We ran HSE06-D3(BJ)//r2SCAN+rVV10 with a ωB97M-V cluster correction on the etch step (*Si)3SiCl + NH3(g) → (*Si)3Si(NH2) + HCl(g) (NH3 replacing Cl) on chlorine-terminated silicon (111) with one Si-Cl bond per top-layer atom (1.15 nm² surface cell) (remark: r2SCAN+rVV10 missed its lab check on barriers) and found that its forward barrier from the adsorbed state is 1.05 eV, its ETS (relative to separated reactants) is 0.94 eV, its transition-state energy relative to the adsorbed products is 0.75 eV and its effective barrier (largest energy rise from an earlier to a later state along the pathway, including desorption) is 1.05 eV. When the reaction SiH2Cl* + H* → SiH2* + HCl(g) (elimination from an adsorbed fragment; the group's Cl leaves with the other site's H) at neighbouring atoms of two dimers in one row (Ge-SiH2Cl and Ge-H) on otherwise H-covered Ge(001) with a (2×1) reconstruction (2.56 nm² surface cell) is calculated with RPBE//r2SCAN+rVV10 (remark: not checked against measurements), the E_act, greatest rise from an energy minimum to a first-order saddle point is 2.49 eV. When the reaction O-BCl2* + H2O2 → O-BCl(OOH)* + HCl (co-reactant's ligand exchange; following O-H* + BCl3 → O-BCl2* + HCl; the grafted B is bonded to one O of the surface) on α-cristobalite SiO2(101) with 4.9 single silanols per nm² (1.63 nm² cell) is calculated with HSE06-D3(BJ)//r2SCAN+rVV10 with a CCSD(T) cluster correction (remark: r2SCAN+rVV10 missed its lab check on barriers), the forward barrier from the adsorbed state is 0.51 eV, the energy of the transition state with respect to the infinitely separated reactants is -0.26 eV, the transition-state energy relative to the adsorbed products is 0.61 eV and the effective barrier with desorption included (largest climb from any state to a later one along the reaction path) is 0.51 eV. When the etch step Cl2(g) → Cl (on a further Ge) + Cl (on a further Si), with the surface's Ge-Si parted (the first reaction of Cl2 near the Si-Ge dimer bond of (*GeH)(*Si)2SiH) on Si0.5Ge0.5(100)(2×1) with two H per dimer (one on each atom) (at a site with one Si that starts bonded to H at 1.49, Si at 2.35, Si at 2.36 and Ge at 2.46 Å, 1.22 nm² cell) is calculated with RPBE//r2SCAN+rVV10 (remark: r2SCAN+rVV10 missed its lab check on barriers; a lower path may exist; another bond may react more easily; one random arrangement of the alloy), the forward barrier from the adsorbed state is 0.33 eV, the ETS (relative to separated reactants) is 0.43 eV, the reverse barrier is 2.75 eV and the effective barrier (largest energy rise from an earlier to a later state along the pathway) is 0.43 eV.